RPBE ΔSCF on r²SCAN+rVV10 geometries predicts that a surface Cu atom (bonded to 7 Cu, and to Zn of the adsorbate; level with the adsorbate-free surface's top heavy atom; one of 4 alike) beside the adsorbed product of the step ZnEt2 → ZnEt* + Et* on adsorbate-free Cu(110) (at a coverage of 0.93/nm²) (remark: its lab check passed, but had no case like this; the product may have lower forms) has an EB(Cu 2p3/2) (EF = 0, calibrated to one experimental line) of 932.55 eV and a ΔEB(Cu 2p3/2) relative to the substrate line of -0.26 eV.
r²SCAN+rVV10//rev-vdW-DF2 gives the loss of one H atom from adsorbed HCOOH to the Mo(321) surface, leaving HCOO* and H*, at a CH₂CHCH₂ precoverage of 2.7 per nm² (supercell area of 1.11 nm²) (remark: not checked against measurements) a ΔE_rxn (species adsorbed separately) of -1.33 eV.
RPBE ΔSCF on r²SCAN+rVV10 geometries gives an O atom (in CO; bonded to C) of the adsorbed product of the step W(CO)6 → W(CO)5* + CO* on adsorbate-free Ir(111) (at a coverage of 0.98/nm²) (remark: its lab check passed, but had no case like this; the product may have lower forms) an EB(O 1s) (EF = 0, calibrated to one experimental line) of 532.01 eV.
HSE06 ΔSCF on r²SCAN+rVV10 geometries predicts that a C atom (bonded to 3 H and N) of intact adsorbed HNEtMe on hydroxylated monoclinic HfO2(-111), with 2.3 terminal OH and 2.3 bridging OH per nm² (coverage 0.76 per nm²) (remark: its lab check passed, but had no case like this) has a C 1s core-level binding energy (CLBE, from the surface's pre-adsorption vacuum level, aligned to one measured peak) of 290.61 eV.
PBEsol ΔSCF on r²SCAN+rVV10 geometries predicts that a C atom (bonded to 3 H and C; one of 3 alike) of intact adsorbed GaEt3 on GaAs(110) (clean surface) (at a coverage of 0.74/nm²) (remark: its lab check passed, but had no case like this; at best metastable, as a reacted form is lower) has a C 1s core-level binding energy (CLBE, from the surface's pre-adsorption vacuum level, aligned to one measured peak) of 289.08 eV.
a mean-field microkinetic model on rev-vdW-DF2 (worse than guessing on published processes) predicts that thermal atomic layer deposition of ScSi on the Sc/Si-terminated ScSi(010) surface (axes c < a < b) using ScCl₃, followed by Si₂Cl₆ and then H₂ (doses: 10 Pa for 2 s then 100 Pa for 10 s then 100 Pa for 10 s, with 5 s purges) (remark: this model missed its lab check; the model has no silicide that is richer in Si; some by-products' volatility is assumed; saturation is unsure, as dense layers rebuild the surface; no growth of ScSi; that may be false, as this functional puts deposition too far uphill) has a net Sc gain per ALD cycle at a substrate temperature of 400 °C of 0.00 atoms/nm².
r²SCAN+rVV10 predicts that the point defect Zr_Mg in ordered Mg₀.₇₅Cd₀.₂₅Te [P4̄3m, No. 215] (ordered phase of the alloy) has a d_min(Zr–Te), q = +2 of 2.79 Å, an off-centre displacement of the Zr atom at charge +2 of 0.01 Å, a d_min(Zr–Te), q = +1 of 2.85 Å, an off-centre displacement of the Zr atom at charge +1 of 0.01 Å, a d_min(Zr–Te), q = 0 of 2.90 Å and an off-centre displacement of the Zr atom at charge 0 of 0.00 Å.
r²SCAN + T-matrix and Boltzmann transport predicts that the point defect Sr_Ga in beta-gallium(III) oxide [C2/m, No. 12] (octahedrally coordinated Ga site, q = -1, defect density 1e20 cm⁻³, without phonon-carrier scattering) (remark: this method missed its lab check on dopants that give free carriers; the defect's scattering is probably a little low) has a ⟨τph-def⁻¹⟩ at 1.5 THz (IFC perturbation only) of 5.3 ns⁻¹, a ⟨τph-def⁻¹⟩ at 2 THz (IFC perturbation only) of 65 ns⁻¹, a ⟨τph-def⁻¹⟩ at 3 THz (IFC perturbation only) of 74 ns⁻¹, a ⟨τph-def⁻¹⟩ at 4 THz (IFC perturbation only) of 91 ns⁻¹ and a ⟨τph-def⁻¹⟩ at 6 THz (IFC perturbation only) of 70 ns⁻¹.
PBE0-D3(BJ)/SMD//B3LYP-D4 gives neutral Ge–O bond hydrolysis in Ge(OH)₃–OGe(OH)₃ (GeO₂ cluster model) in water (extra explicit H2O: 4, medium: pure water, mechanism: associative) (remark: this method missed its lab check; in ωB97M-V/SMD it lies below a neighboring minimum, so is no barrier from that side) an activation free energy from the separated reactants to the first transition state (Ge–O bond formation) at 25 °C of 22.2 kJ mol⁻¹, a Gibbs energy ΔG of transition state 2 (transfer of hydrogen) relative to the infinitely separated reactants at 25 °C of 35.5 kJ mol⁻¹, a free energy of the H-transfer transition state TS3 relative to the isolated reactants at 25 °C of 36.7 kJ mol⁻¹ and a G_rel of the 4th TS (Ge–O bond-breaking step, 25 °C, separated reactants as reference) of 28.9 kJ mol⁻¹.
PW6B95-D3(BJ) on a saddle from the learned potential OrbMol-v2 predicts that the gas-phase ligand exchange Ta(CH3)3Cl2 + Zn(C2H5)2 → Ta(C2H5)(CH3)2Cl2 + Zn(C2H5)(CH3) (remark: not checked against measurements; DFT didn't confirm this saddle) has a transition-state energy without ZPE or thermal corrections vs. the free reactants (singlet route, step 1 of 2) of 20.1 kJ mol⁻¹.
HSE06 ΔSCF on r²SCAN+rVV10 geometries gives an N atom (in C11H22HfN3; bonded to 2 C and Hf, and to Si of the surface; one of 2 alike) of reacted HfCp(NMe2)3 (split into C11H22HfN3 (on N and Si) and H (on N)) on bare β-Si3N4(0001) (coverage 0.67 per nm²) (remark: its lab check passed, but had no case like this; the surface is metastable, as it has a lower form; other products may be lower) a N 1s core-level binding energy (CLBE, from the surface's pre-adsorption vacuum level, aligned to one measured peak) of 404.69 eV and a ΔEB(N 1s) relative to the substrate line of 2.03 eV.
rev-vdW-DF2 gives the reaction of cyclopentadienylzirconium trichloride (ZrCpCl3*) with AlI₂* to ZrCpCl2* + AlClI₂* on Al-terminated D0_23 ZrAl₃(110) (remark: this method missed its lab check) an E_act vs. separately adsorbed reactants of 0.24 eV.
r²SCAN ΔSCF on r²SCAN+rVV10 geometries predicts that a Ta atom (in a molecule with no bond to the surface; bonded to 5 N) of intact adsorbed Ta(NMe2)5 on hydroxylated α-Al2O3(0001), with 15.3 bridging OH per nm² (coverage 0.73 per nm²) (remark: its lab check passed, but had no case like this; its calibration, in a metal, may not carry over; less sure for a transition metal in a compound) has a Ta 4f7/2 core-level binding energy (CLBE, from the surface's pre-adsorption vacuum level, aligned to one measured peak) of 28.72 eV.
HISS gives a near-interface O dangling bond (one Si back-bond) for SiO₂ on Si₀.₅Ge₀.₅(001) biaxially strained to the Si lattice constant (5.3 Å into the amorphous SiO2 from interface 1, total charge 0, reaction: O-H + H′2 → O-H′ + HH′) (remark: one path at one site in one model; the reactants have a lower arrangement; the products have a lower arrangement; the same calculation in HSE06 missed its lab check) a reaction energy ΔEr (EFS − EIS) of -0.08 eV.
RPBE//rev-vdW-DF2 gives Al(C2H5)3 adsorbed on Al-terminated γ-TiAl(110) precovered with 17.5 Al per nm² (supercell area of 1.37 nm²) (remark: the same calculation in rev-vdW-DF2 missed its lab check on clean surfaces) a chemisorption or physisorption energy (negative if bound) of 0.09 eV.
r²SCAN+rVV10 gives the point defect Pᵢ in GeAsSe [Pnna, No. 52] (remark: the guest may have taken a host atom's site) a d_min(P–As), q = +1 of 2.35 Å.
DFT (r2SCAN) predicts that GaSb (gallium antimonide) [F4̄3m, No. 216] (uniaxial deformation normal to the (100) planes, Poisson effect suppressed) has an interatomic distance of the most elongated Ga-Sb neighbor pair at 0% strain in tension of 2.657 Å, an interatomic distance of the most elongated Ga-Sb neighbor pair at 1.2% strain in tension of 2.667 Å, an interatomic distance of the most elongated Ga-Sb neighbor pair at 3% strain in tension of 2.683 Å, an interatomic distance of the most elongated Ga-Sb neighbor pair at 6% strain in tension of 2.711 Å, an interatomic distance of the most elongated Ga-Sb neighbor pair at 9% strain in tension of 2.739 Å and an interatomic distance of the most elongated Ga-Sb neighbor pair at 12% strain in tension of 2.767 Å.
r²SCAN ΔSCF on r²SCAN+rVV10 geometries gives a C atom (bonded to 2 H, C and Ga; one of 3 alike) of intact adsorbed GaEt3 on clean anatase-TiO₂(101) slab (at a coverage of 0.86/nm²) (remark: not checked against measurements) a core-level binding-energy shift of C 1s with respect to C bonded to 2 H, C and Ga in GaEt3 vapor of -1.03 eV, an initial-state C 1s shift relative to C bonded to 2 H, C and Ga in triethylgallium vapour of 0.11 eV and a final-state (screening) part of the C 1s shift (relative to C bonded to 2 H, C and Ga in gaseous GaEt3) of -1.14 eV.
DFT (r2SCAN) gives oxygen interstitial near the heterointerface of an amorphous Al₂O₃ film on amorphous SiO₂ (a-SiO₂ side, 0.1 Å from interface 2, nearest neighbors 1 Al and 1 O (q = +1), 3 Al (q = -2)) (remark: one site in one model; shallow levels aren't counted) a preferred charge state for a Fermi level at the valence band top of amorphous Al₂O₃ of 0.00 e and a stable charge state at the CBM of amorphous Al₂O₃ of -2 e.
optB88-vdW//rev-vdW-DF2 gives SiH₃N(CH₃)₂* → SiH₂N(CH₃)₂* + H* on Si/Ti-terminated Ti₅Si₃(0001) (remark: not checked against measurements; the program warned about an electronic state) a ΔE_rxn (species adsorbed separately) of -1.16 eV.
DFT (r2SCAN) predicts that the point defect Ir_Ti in tetragonal STO [I4/mcm, No. 140] (net spin moment: 1 μB for charge 0, 0 μB for charge -1) (remark: depends on the cell's size; may include a distortion of the host itself; such values missed their lab check) has a relaxation energy in charge state 0, from the equilibrium geometry of charge state -1 of 0.65 eV, an electron–phonon coupling strength (Huang–Rhys factor) in charge state 0, from the geometry of charge state -1 of 13, an energy of the effective phonon mode at charge 0, 1D configuration coordinate for the 0/-1 transition of 37 meV, a relaxation energy in charge state -1, from the equilibrium geometry of charge state 0 of 0.66 eV, an electron–phonon coupling strength (Huang–Rhys factor) in charge state -1, from the geometry of charge state 0 of 13 and an energy of the effective phonon mode at charge -1, 1D configuration coordinate for the 0/-1 transition of 38 meV.
PBEsol ΔSCF on r²SCAN+rVV10 geometries gives a Si atom (in Cl3Si; bonded to 3 Cl, and to O of the surface) of reacted SiCl4 (split into Cl3Si (on O) and Cl (on Zn)) on fluorinated ZnO(101̄0) (wurtzite) with F at 11.9 per nm² (at a coverage of 0.75/nm²) (remark: its lab check passed, but had no case like this; the surface is metastable, as it has a lower form; other products may be lower) a Si 2p3/2 core-level binding energy (CLBE, from the surface's pre-adsorption vacuum level, aligned to one measured peak) of 109.56 eV.
PBEsol on HSE06 geometries predicts that the point defect Pd_Zr in monoclinic zirconium dioxide [P2₁/c, No. 14] (charge -3, spin 1/2, about C1 symmetry, nucleus: Zr with 7 O at 1.96 to 2.31 Å, 3.69 Å from the atom with the most spin) has a ∫(ρ↑ − ρ↓) dV over the atom's Voronoi cell of 0.015 electrons.
binary-encounter-Bethe (BEB) theory on Hartree-Fock orbitals with an ωB97M-V threshold gives gaseous SnH(vinyl) (name: hydrido(vinyl)tin) (remark: this method missed its lab check) a total electron-impact ionization cross section at the peak of 9.96 Å².
DFT (r2SCAN) predicts that Si impurity at the fcc-Al Σ13(510)[001] STGB (solute coverage of one atom per 1.22 nm²) (remark: only its sign was checked against measurements) has a Δ(2γ_int) per solute atom in the Rice-Wang model, solute at its most stable site on either fracture surface (negative = embrittling) of -0.10 eV and a ΔW_sep (solute at its lowest-energy fracture-surface site) of -0.01 J m⁻².
DFT (r2SCAN) predicts that (Mg, Ti) co-doped layered hexagonal AlN with 16.7% Mg and 16.7% Ti on the cation sites, layers held flat (wz (0001) in-plane lattice, ε∥ = +1%, 1 SQS, Al₃₂Mg₈Ti₈N₄₈) (remark: not checked against measurements) has an energy difference from the wurtzite film, E − E_film(wurtzite) of 194.8 meV per formula unit.
G0W0 from r²SCAN + r²SCAN relaxation energies gives interstitial Pt in cubic Sc2O3 [Ia-3] (remark: a lower state may be missing; spin-orbit coupling matters here, and is left out; less sure for a partly filled d or f shell; an unsure finite-size correction; a charge may not be stable; the host's gap may be too narrow; not converged with the cell's size; not checked against measurements) a transition level ε(3+/4+) measured from the VBM of 1.76 eV and a transition level ε(2+/3+) measured from the VBM of 1.75 eV.
hybrid DFT (HSE06) gives model 2 of the a-SiO₂/a-InGaZnO₄ interface with a nearby O vacancy and added N (0.5 Å deep in a-InGaZnO₄, measured from interface 1) (remark: one site in one model; includes a wider rearrangement of the stack; a lower structure may be missing; an unsure charge correction; not checked against measurements) a ΔE_pass relative to N₂ molecules, EF at mid-gap of a-InGaZnO₄ (negative = exothermic) of 1.40 eV and a passivation reaction energy with NH₃ as source and 3/2 H₂ as by-product, EF at mid-gap of amorphous InGaZnO₄ (negative if exothermic) of 2.51 eV.
ωB97X-D3(BJ) gives the product complex of V(N(CH₃)₂)4 + HCOOH → V(N(CH₃)₂)3(HCOO) + HN(CH₃)₂ (gas-phase protolysis) (calculated as a doublet) a H–N distance (bond formed in the reaction) of 1.02 Å and a hydrogen-nitrogen bond order from Mayer analysis for the bond that the reaction forms of 0.94.
DD-RSH-CAM predicts that the point defect Ce_B in c-boron nitride (remark: not checked against measurements) has a maximum stable charge state of 1 e and a lowest stable defect charge state of 0.00 e.
HISS predicts that substitutional Cl on the O site in amorphous In-Ga-O (In:Ga = 1:5) (site: O, original coordination: 3 Ga (1.85, 1.90, 1.91 Å), Fermi level: CBM, reference states: ½Cl₂ and ½O₂) (remark: a learned potential made the glass; not checked against measurements; one site in one model; includes a lasting rearrangement of the glass) has a defect formation energy, q = +1 of 3.89 eV and a defect formation energy, q = -1 of 4.55 eV.
G0W0@ωB97X-D3(BJ)//ωB97X-D3(BJ) predicts that gaseous Rh(EtCp)(CO)2 (name: dicarbonyl(ethylcyclopentadienyl)rhodium) (remark: not checked against measurements) has a binding energy of occupied level 13, counted from the highest, with levels of like energy grouped of 15.4 eV, a binding energy of occupied level 14, counted from the highest, with levels of like energy grouped of 15.4 eV, a binding energy of occupied level 15, counted from the highest, with levels of like energy grouped of 15.6 eV, a binding energy of occupied level 16, counted from the highest, with levels of like energy grouped of 15.8 eV, a binding energy of occupied level 17, counted from the highest, with levels of like energy grouped of 17.1 eV and a binding energy of occupied level 18, counted from the highest, with levels of like energy grouped of 18.0 eV.